zinc-blende aluminium arsenide, complex formed by a substitutional Te impurity at the As site and a substitutional Si impurity at the Al site (Te_As–Si_Al), charge 0, atom: Te with 3 Al at 2.63 to 2.64 Å, part of the defect
functional: r²SCAN ΔSCF
remark: such values missed their lab check, which had only other elements; one k-point can split like atoms by about 0.3 eV
ΔEB(Te 3d) relative to Te_As (q = +1): -0.94 eV
initial-state term of ΔEB(Te 3d) (reference: Te on the As site, defect charge +1): -0.99 eV
Te 3d XPS shift due to final-state effects (referenced to tellurium substituting for arsenic in the +1 charge state): 0.05 eV